Calculated properties

Mg₄TiN₄ in #63 / DFT (r2SCAN) / formation energy -1.1 eV/atom
CuHg₂AlS₄ in #82 / DFT (r2SCAN) / formation energy -0.6 eV/atom
Ca5V3O12 in Pnma / r2SCAN+U / formation energy -3.0 eV/atom
CaPbTe₂ in #166 / r2SCAN+rVV10 / formation energy -1.2 eV/atom
SrLaMgNbO₆ in #7, spin-paired calculation / DFT (r2SCAN) / formation energy -3.3 eV/atom
Zr4Cu4Si4As4H in P4mm, no spin / DFT (r2SCAN) / formation energy -0.6 eV/atom
Pt₃Bi₄Se₂ in #157 / r2SCAN+rVV10 / formation energy -0.3 eV/atom
Mg₅Ta₃N₈ in #166 / DFT (r2SCAN) / formation energy -1.3 eV/atom
BiAl(BO₃)₂ in #148 / hybrid DFT (HSE06) / formation energy -2.3 eV/atom
TbNbRu₂ in #123 / DFT (r2SCAN) / formation energy -0.4 eV/atom
La₄Pt₂Bi in #63 / DFT (r2SCAN) / formation energy -1.1 eV/atom
Ho4Zr3O12 in P-1 / DFT (r2SCAN) / formation energy -3.9 eV/atom